{"formula": "SrO2 (strontium dioxide)", "case": "(100)-oriented film, about 10 Å thick, with selenium in place of the outermost oxygen", "xc": "rMS-RPBEl", "conduction band minimum below the vacuum level [eV]": 3.1}
{"formula": "AlGaS3", "case": "nanosheet", "xc": "r²SCAN+D3(BJ)", "conduction band minimum below the vacuum level [eV]": 3.6}
{"formula": "Cs2In2As2O", "sg": "C2/m", "case": "(010) surface, 4.3 Å film", "xc": "AM05", "conduction band minimum below the vacuum level [eV]": 1.2}
{"formula": "Ca4BiTe2I", "sg": "I4/mmm", "case": "(100) surface, 15.8 Å film", "xc": "r2SCAN", "conduction band minimum below the vacuum level [eV]": 2.7}
{"formula": "ordered GaTe0.5S0.5", "case": "nanosheet", "xc": "r2SCAN", "remark": "doubtful", "conduction band minimum below the vacuum level [eV]": 3.7}
{"formula": "Li2KAs", "sg": "R-3m, No. 166", "case": "(11-20) facet, 11.0 Å thick film", "xc": "HSE06", "conduction band minimum below the vacuum level [eV]": 3.0}
{"formula": "CrSbS3 (chromium antimony trisulfide)", "sg": "Pnma, No. 62", "case": "(0 0 1) facet, 12.5 Å thick film", "xc": "mBEEF", "conduction band minimum below the vacuum level [eV]": 4.4}
{"formula": "CdAuRbS2", "sg": "Pcca, No. 54", "case": "(0 0 1) facet, 3.5 Å thick film", "xc": "PBEsol", "conduction band minimum below the vacuum level [eV]": 3.4}
{"formula": "CaOCl", "sg": "C2/m, No. 12", "case": "nanosheet, layer count 1", "xc": "rVV10", "conduction band minimum below the vacuum level [eV]": 4.9}
{"formula": "PtHf3S8", "case": "neutral S vacancy defect (Vac_S) (site 4 of 4) in a sheet, simulation box of 36 atoms", "xc": "r²SCAN+D3(BJ)", "remark": "doubtful", "conduction band minimum below the vacuum level [eV]": 5.0}
{"formula": "ordered PtS1.5Se0.5", "sg": "P21/m, No. 11", "case": "nanosheet, layer count 1", "xc": "rev-vdW-DF2", "conduction band minimum below the vacuum level [eV]": 4.8}
{"formula": "Ta2RuNiSn2", "sg": "I-42d", "case": "(110) surface, 4.3 Å film", "xc": "TASK", "conduction band minimum below the vacuum level [eV]": 3.8}
{"formula": "ZrHf2S2Se4", "case": "neutral Hf vacancy defect (Vac_Hf) in a sheet, simulation box of 27 atoms", "xc": "HSE06", "remark": "doubtful: the cell, or its vacuum, may be too small for this result", "conduction band minimum below the vacuum level [eV]": 6.1}
{"formula": "ordered Mg0.2Cd0.2Zn0.6Te", "case": "(010)-oriented film, thickness ≈ 9 Å, indices referred to the ordered cell", "xc": "PBEsol", "conduction band minimum below the vacuum level [eV]": 3.5}
{"formula": "NaAlSe2", "sg": "I-42d", "case": "(110) surface, 11.7 Å film", "xc": "MVS", "conduction band minimum below the vacuum level [eV]": 2.2}
{"formula": "TlRuF6", "sg": "R-3m, No. 166", "case": "(11-20) facet, 3.8 Å thick film", "xc": "PBEsol", "conduction band minimum below the vacuum level [eV]": 6.4}
{"formula": "AlCsTe2", "sg": "I4/mcm, No. 140", "case": "(1 0 1) facet, 13.9 Å thick film", "xc": "HSE06", "conduction band minimum below the vacuum level [eV]": 2.0}
{"formula": "Pb3SnS4", "sg": "C2/m", "case": "(010) surface, 4.1 Å film", "xc": "HSE03", "conduction band minimum below the vacuum level [eV]": 3.0}
{"formula": "CaKBrI2", "sg": "P21/m, No. 11", "case": "(0 1 0) facet, 4.6 Å thick film", "xc": "HSE03", "conduction band minimum below the vacuum level [eV]": 2.2}
{"formula": "monoclinic sodium metathioantimonite", "case": "(0 0 1) facet, 14.2 Å thick film", "xc": "TASK", "conduction band minimum below the vacuum level [eV]": 3.2}
{"formula": "YH2Cl", "sg": "P6/mmm, No. 191", "case": "(11-20) facet, 3.8 Å thick film", "xc": "HSE06", "conduction band minimum below the vacuum level [eV]": 2.8}
{"formula": "Cu2SiSeTe2", "sg": "Cmc21", "case": "(110) surface, 12.1 Å film", "xc": "HLE17", "conduction band minimum below the vacuum level [eV]": 5.8}
{"formula": "AgInTe2", "sg": "Pna21", "case": "(010) surface, 9.1 Å film", "xc": "HSE06", "conduction band minimum below the vacuum level [eV]": 3.8}
{"formula": "AlGa5P4As2", "sg": "Cm, No. 8", "case": "(0 1 0) facet, 5.8 Å thick film", "xc": "r²SCAN+D3(BJ)-ATM", "conduction band minimum below the vacuum level [eV]": 5.0}
{"formula": "Pb2SeTe", "sg": "C2/m", "case": "(010) surface, 17.8 Å film", "xc": "BEEF-vdW", "conduction band minimum below the vacuum level [eV]": 4.1}
{"formula": "ordered Si1.5Ge0.5C", "sg": "Pmn21, No. 31", "case": "(1 0 0) facet, 7.8 Å thick film", "xc": "r2SCAN", "conduction band minimum below the vacuum level [eV]": 4.7}
{"formula": "Pb2SrO2Cl2", "sg": "C2/m, No. 12", "case": "nanosheet, 3-layer-thick film", "xc": "rVV10", "conduction band minimum below the vacuum level [eV]": 3.7}
{"formula": "IrF3 (iridium(III) fluoride)", "sg": "R-3c, No. 167", "case": "(11-20) facet, 7.4 Å thick film", "xc": "r2SCAN", "conduction band minimum below the vacuum level [eV]": 6.5}
{"formula": "MnPbBr4", "sg": "P2/m, No. 10", "case": "nanosheet, layer count 1", "xc": "r²SCAN+rVV10", "conduction band minimum below the vacuum level [eV]": 3.6}
{"formula": "Pb3CdSeTe3", "sg": "Cm", "case": "(010) surface, 8.8 Å film", "xc": "LDA", "conduction band minimum below the vacuum level [eV]": 4.1}
{"formula": "AlGaS2Se", "sg": "Cm, No. 8", "case": "(0 1 0) facet, 9.3 Å thick film", "xc": "HISS", "remark": "doubtful: the cells may differ in a second way, such as a distortion that only some of them made, so their differences needn't come from the stated change", "conduction band minimum below the vacuum level [eV]": 3.5}
{"formula": "ordered GaTe0.25Se0.25S0.5", "sg": "Pm, No. 6", "case": "nanosheet, 2-layer-thick film", "xc": "HSE06+D3", "remark": "doubtful", "conduction band minimum below the vacuum level [eV]": 3.5}